Al₆Cu₃Rh(11-20) slab (P3m1), 6.2 Å thick by r2SCAN => E_vac − E_F 4.7 eV
ZrTiMo2C4 (C2/m), (010) surface, 4.6 Å film by PBEsol => E_vac − E_F 4.0 eV
Co₂Ir₂Ru, (0001) film, thickness ≈ 10 Å, indices referred to the ordered cell by optB86b-vdW => E_vac − E_F 5.6 eV
Co₂Ni₂Pt(110) slab (I4/mmm), 5.5 Å thick by PBEsol => E_vac − E_F 5.1 eV
AlCu₄Sc₅(101) slab (P4/mmm), 12.6 Å thick by LDA => E_vac − E_F 3.8 eV
CaBi (P63/mmc), (10-10) surface, 4.2 Å film by PBEsol (remark: doubtful) => E_vac − E_F 2.6 eV
IrNb₂Si₂(100) slab (P4/mbm), 6.1 Å thick by PBEsol => E_vac − E_F 4.5 eV
InPd₂SnSr, (100) film, ~9 Å thick, indexed on the ordered crystal's axes, outermost Sn replaced by Pb by r2SCAN => E_vac − E_F 3.7 eV
YNi2Zn4, (100) film, about 10 Å thick (on the ordered crystal's own axes), with Mg for the outermost Zn by HISS => E_vac − E_F 3.7 eV
Hf₂N₃Sc₂(110) slab (C2/m), 9.1 Å thick by PBEsol => E_vac − E_F 3.5 eV
NiSc₆Zn₅(010) slab (Cmmm), 13.9 Å thick by HISS => E_vac − E_F 3.9 eV
TiNb4 (C2/m), (001) surface, 8.3 Å film by N12 => E_vac − E_F 3.3 eV
CMgTi₂(11-20) slab (R-3m), 4.6 Å thick by r2SCAN => E_vac − E_F 3.3 eV
TlSe-type GaInSe₂(100) slab, 8.1 Å thick by LDA => E_vac − E_F 5.1 eV
Ag₂MgPt₅(100) slab (I4/mmm), 9.8 Å thick by r2SCAN => E_vac − E_F 4.9 eV
AgInSr(10-10) slab (P-62m), 13.5 Å thick by EV93 => E_vac − E_F 2.3 eV
GdHg (Pm-3m), (110) surface, 7.8 Å film by PBEsol => E_vac − E_F 3.5 eV
CuLi₂Sn₂, (001) film, approximately 10 Å thick by HSE06 => E_vac − E_F 3.9 eV
AuCa₂Ge₂(010) slab (C2/m), 8.9 Å thick by optB88-vdW => E_vac − E_F 3.6 eV
Ga₃Hf₃NiRh₂(10-10) slab (P-62m), 18.4 Å thick by HSE12s => E_vac − E_F 4.0 eV
SrCu2Sn (P63/mmc), (11-20) surface, 8.8 Å film by PBEsol => E_vac − E_F 3.7 eV
Cu₃RuY₄, (110) film, ~7 Å thick, outermost Cu replaced by Zn by HSE06 => E_vac − E_F 3.6 eV
CoFeNi, (001) film, thickness ≈ 11 Å, indices referred to the ordered cell by r2SCAN => E_vac − E_F 4.0 eV
Ni5GeS2 (I4/mmm), sheet, 1 layer by r2SCAN+rVV10 => E_vac − E_F 5.3 eV
ThSi2-type Si₂Y(110) slab, 13.8 Å thick by LDA => E_vac − E_F 4.1 eV [measured: Si2Y (phase not stated): work function 3.26 eV]
HfMn₃Ta₂, (110) film, ~9 Å thick, outermost Mn replaced by Co by r2SCAN => E_vac − E_F 4.4 eV
CuRh₂Sc₄Zn(10-10) slab (R-3m), 6.6 Å thick by SG4 => E_vac − E_F 3.3 eV
Mg4Sn3 (Immm), (100) surface, 6.5 Å film by PBEsol => E_vac − E_F 3.9 eV
Zr2Co2Sn (Cmmm), (100) surface, 7.7 Å film by v2-sregTM => E_vac − E_F 4.0 eV
FeNiPt, (100) film, ~8 Å thick, indexed on the ordered crystal's axes, outermost Fe replaced by Mn by PBEsol => E_vac − E_F 5.0 eV
ZrRhAs (P-62m), (10-10) surface, 5.7 Å film by HSE06 (remark: doubtful: the cells may differ in a second way, such as a distortion that only some of them made, so their differences needn't come from the stated change) => E_vac − E_F 3.6 eV
HoIn₃(111) slab (Pm-3m), 5.3 Å thick by PBEsol => E_vac − E_F 3.6 eV